{"formula": "AlGaSSe2", "sg": "Cc", "xc": "r2SCAN meta-GGA", "orientationally averaged effective hole mass (harmonic average) [mₑ]": 0.505, "ω_max(Γ) of the simulation cell [cm^-1]": 482.6, "excess enthalpy over a mechanical mixture of I41md Ga2SSe2 and I41md Al2SSe2 [meV/atom]": 2.879}
{"formula": "W2MoS5Se", "sg": "Cm", "xc": "DFT-LDA", "orientationally averaged effective hole mass (harmonic average) [mₑ]": 0.712}
{"formula": "Cs2GeS3", "sg": "C2/m", "xc": "r2SCAN meta-GGA", "remark": "doubtful", "orientationally averaged effective hole mass (harmonic average) [mₑ]": 2.038}
{"formula": "YInN2", "sg": "I41/amd", "xc": "MVS", "orientationally averaged effective hole mass (harmonic average) [mₑ]": 0.657}
{"formula": "SrPbCdO2ICl", "sg": "Cm", "xc": "r2SCAN meta-GGA", "orientationally averaged effective hole mass (harmonic average) [mₑ]": 1.106}
{"formula": "AgBi2PO6", "sg": "P2/m", "xc": "TASK", "orientationally averaged effective hole mass (harmonic average) [mₑ]": 1.610}
{"formula": "Li3Nb3FeOs2Sn3", "sg": "Imm2", "xc": "r2SCAN meta-GGA", "remark": "doubtful", "orientationally averaged effective hole mass (harmonic average) [mₑ]": 0.624}
{"formula": "AgAu3C4N4S4", "sg": "Pm", "xc": "r2SCAN meta-GGA", "remark": "doubtful", "orientationally averaged effective hole mass (harmonic average) [mₑ]": 0.789}
{"formula": "Sc2S2Te", "sg": "Immm", "xc": "TASK", "orientationally averaged effective hole mass (harmonic average) [mₑ]": 0.319}
{"formula": "InAlO3", "sg": "R-3", "xc": "DFT (PBEsol)", "orientationally averaged effective hole mass (harmonic average) [mₑ]": 2.057, "G_VRH [GPa]": 90.39, "E_Hill [GPa]": 235.3, "C11 [GPa]": 351.3, "C12 [GPa]": 152.3}
{"formula": "ordered Mg0.6Zn0.4Se", "sg": "R-3m", "xc": "PBEsol+U", "orientationally averaged effective hole mass (harmonic average) [mₑ]": 0.546}
{"formula": "ordered K0.5Rb0.5AlO2", "sg": "I-4", "xc": "MS1", "orientationally averaged effective hole mass (harmonic average) [mₑ]": 2.010, "excess enthalpy over a mechanical mixture of I-42d RbAlO2 and I-42d KAlO2 [meV/atom]": 4.885}
{"formula": "MgTiRhTl", "sg": "F-43m", "xc": "DFT-LDA", "orientationally averaged effective hole mass (harmonic average) [mₑ]": 0.852, "G_VRH [GPa]": 21.15, "E_Hill [GPa]": 60.40, "C11 [GPa]": 145.0, "C12 [GPa]": 136.8}
{"formula": "LuScGe2O7", "sg": "C2", "xc": "optB88-vdW", "orientationally averaged effective hole mass (harmonic average) [mₑ]": 2.568}
{"formula": "CsSnH2Br", "sg": "Cm", "xc": "DFT (PBEsol)", "orientationally averaged effective hole mass (harmonic average) [mₑ]": 0.652}
{"formula": "Ca3SSe2", "sg": "P-3m1", "xc": "WC", "orientationally averaged effective hole mass (harmonic average) [mₑ]": 0.436}